First-principles data

monoclinic Zr2ON2 (C2/m, #12), Rh-for-Zr substitution (RhZr) / r²SCAN / FWHM of the defect emission band at 300 K: 0.48 eV / defect electron-phonon coupling strength (Huang-Rhys S): 9.6